Calculations on MgZnO₂ (P4̄m2) with PET-MAD-S 1.6 (machine-learned potential) yield a G_H of 44.84 GPa, a VRH-averaged elastic modulus E of 121.0 GPa and a ΔE_mix vs. F4̄3m ZnO and F4̄3m MgO of -6.073 meV atom⁻¹.
With DFT-PBEsol, we obtain for BaSrF₄ (R3̄m) a G_H of 30.14 GPa, a VRH-averaged elastic modulus E of 79.07 GPa, a single-crystal elastic constant C11 of 107.9 GPa, a single-crystal elastic constant C12 of 52.05 GPa and a single-crystal elastic constant C13 of 50.19 GPa.